DFT results

TlNbO4 in P2/c was studied in r²SCAN, where its energy of formation equals -2.04 eV/atom.
Ti$_{2}$LiO$_{4}$ in Imm2 was studied in r²SCAN, where its energy of formation equals -3.06 eV/atom.
Within r²SCAN, Ni3Sb in Pmmn is found to have an energy of formation of -0.10 eV/atom. As measured, it has a formation enthalpy of -75.3 kJ/mol, or -0.195 eV/atom (δ).
Within r2SCAN+rVV10, the holmium copper antimonide Ho2CuSb4 in Pccm is found to have an energy of formation of -0.77 eV/atom.
Within GGA-PBEsol, Ba$_{2}$KSi$_{2}$Cl in Cmmm is found to have an energy of formation of -0.95 eV/atom.
Sn$_{3}$CoPO$_{4}$ in R3m was studied in r2SCAN+rVV10, where its energy of formation equals -1.46 eV/atom.
Within r²SCAN, SnPd$_{3}$Ni$_{3}$Te$_{2}$ in I4mm is found to have an energy of formation of -0.25 eV/atom.
Ta$_{2}$MgBaO$_{6}$ in R3 was studied in GGA-PBEsol, where its energy of formation equals -2.68 eV/atom.
ZnTcZr in Cmcm was studied in GGA-PBE, where its energy of formation equals -0.14 eV/atom.
MoTi$_{4}$Sb in Cmmm was studied in r²SCAN, where its energy of formation equals -0.22 eV/atom.
Zn$_{2}$Sc in P6$_{3}$/mmc was studied in r²SCAN, where its energy of formation equals -0.39 eV/atom.
Within r²SCAN, LiSbSi$_{2}$O$_{6}$ in Pbcn is found to have an energy of formation of -2.51 eV/atom.